Calculated properties

Formula	Symmetry	Case	Theory	Result
SrCu2In5(001) surface	C2/m	thickness t = 8.1 Å	HSE12	calculated Eg 0.00 eV
Zr5CoSb3	P63/mcm	iridium dopant on a cobalt site, substituted fraction x = 1/4	PBEsol+DMFT	maximum PM-phase persistent d-shell moment 0.297 μ_B; instantaneous d-shell moment (maximum over sites) 1.481 μ_B
BaTiO3 (BTO)	C2/c	(001)-oriented surface, thickness t = 8.9 Å	HSE06 hybrid DFT	E_surf 0.69 J m-2
Ag3AuS2	C2/c	neutral gold on the silver site (6-fold site), 24-atom simulation cell	r2SCAN meta-GGA	largest displacement magnitude among host-lattice atoms 0.234 Å
Ag4Zn(001) surface	C2/m	thickness t = 9.0 Å	r2SCAN meta-GGA	E_surf 1.13 J m-2
SnGe2Se2Te(110) surface	Cmc21	thickness t = 11.4 Å	r2SCAN meta-GGA	ionisation energy 4.62 eV
Ti3MnRh2	P4/mmm	molybdenum dopant on a titanium site (14-fold site), substituted fraction x = 1/12	DFT (PBEsol)	ΔE_sub 1.51 eV
Al6Ge5	R-3c	Br substituting for Ge (4-fold site), 1 in 20	r2SCAN meta-GGA	cell parameter a 11.52 Å; c-axis lattice parameter 11.72 Å; mean dopant–neighbour distance over the 4 closest atoms 2.771 Å; change in cell volume per atom 1.472 %
D024 TiPd3	P63/mmc	vanadium dopant on a titanium site (site 2 of 2), substituted fraction x = 1/12	SevenNet-0 (machine-learned potential)	ΔE_sub 1.39 eV
BiSbO4 (bismuth antimonate)	I41/a	-	HSE06 hybrid DFT	calculated Eg 3.79 eV
HfZrNb2Sn2	I4mm	Al substituting for Sn (next to 4 Hf, 4 Nb and 1 Zr), 1 in 10	HSE06 hybrid DFT	ΔE_sub 0.34 eV
SrZn2P2(11-20) surface	P-3m1	thickness t = 6.1 Å	HLE16	EA 3.05 eV
SrSiO3 (strontium metasilicate)	P-1	-	DD-r²SCANH	calculated widest band gap in the vicinity of the Fermi level 8.101 eV; calculated HOMO-LUMO energy gap ΔEHL 8.101 eV
Ca2AuGa	Fm-3m	neutral gallium vacancy defect, pure-element reservoirs, 32-atom supercell	r2SCAN meta-GGA	formation energy 0.51 eV
Pb3SeTe2(001) surface	Immm	thickness t = 6.7 Å	LAK	electron work function 4.68 eV
Zr2Ir2FeNiAl2	P-4m2	-	GAM	calculated Eg 0.00 eV